{"formula": "4H-carborundum", "case": "silicon-site calcium (CaSi), 4H polytype, charge 0, spin 1, on the quasi-cubic site of Si, about Cs symmetry, nucleus: C with 3 Si at 1.81 to 1.82 Å and 1 Ca at 2.23 Å, 3.72 Å from the atom with the most spin", "xc": "r²SCAN on HSE06 geometries", "remark": "in a test radical the isotropic part was over 25% off the all-electron value", "isotropic ¹³C hyperfine coupling constant [MHz]": 11.4, "dipolar ¹³C hyperfine coupling constant T (A∥ = a_iso + 2T) [MHz]": 9.10}
{"formula": "cubic diamond (carbon)", "case": "substitutional palladium impurity (PdC), charge -1, spin 3/2, about Td symmetry, nucleus: C with 4 C at 1.54 to 1.56 Å, 2.96 Å from the atom with the most spin, mean of 12 alike", "xc": "PBEsol on HSE06 geometries", "isotropic ¹³C hyperfine coupling constant [MHz]": 3.65, "dipolar ¹³C hyperfine coupling constant T (A∥ = a_iso + 2T) [MHz]": -0.37, "integrated spin magnetization in the atom's Voronoi volume [electrons]": 0.017}